Calculated properties

| compound | symmetry | case | theory | remark | result |
|---|---|---|---|---|---|
| SnPbS₂ | #47 | neutral Sn_Pb defect (site 1 of 2), simulation box of 24 atoms | vdW-DF-cx | - | calculated energy separation between the highest filled and lowest empty states 0.000 eV |
| Ca₃SiO | #74 | Cr_Ca defect (10-fold site), 4.17% Cr-doped | HSE06 | - | calculated energy separation between the highest filled and lowest empty states 0.191 eV; net magnetic moment of the simulation cell (spin only) 4 μ_B; highest spin magnetic moment among all atomic sites 3.381 μ_B |
| Sr2Sb | I4/mmm | Ga substituting for Sb, 1 in 10 | PBEsol | doubtful: the moment doesn't fit the electron count, so bands are partly filled on this k-mesh | calculated energy separation between the highest filled and lowest empty states 0.000 eV |
| t-hafnium oxide | - | Fe_Hf defect, 1 out of 16 | r2SCAN | - | calculated energy separation between the highest filled and lowest empty states 1.150 eV |
| MgMoN₂ | #194 | Cr_Mo defect, 25% Cr-doped | vdW-DF3-opt2 | - | calculated energy separation between the highest filled and lowest empty states 0.000 eV |
| niobium tetratelluride | #15 | Pb_Nb defect, 1 out of 6 | HSE06 | - | calculated energy separation between the highest filled and lowest empty states 0.000 eV |
| SrAuBi | #186 | - | r2SCAN-L | - | calculated energy separation between the highest filled and lowest empty states 0.000 eV |
| ordered In₀.₂₅Ga₀.₇₅Se | #25 | Sb_Se defect (site 2 of 4), 1 out of 16 | HSE12 | - | calculated energy separation between the highest filled and lowest empty states 0.000 eV |